Calculated properties

We ran rVV10 on ZrTi2S5Se (space group P3m1) (remark: without LO-TO splitting) and found that its highest phonon wavenumber at q = 0 (without LO–TO splitting) is 354 cm-1.
When ordered CaS0.5Se0.5 (space group R-3m) is calculated with PET-OMAD-S (machine-learned potential), the V/N is 23.7 Å3/atom.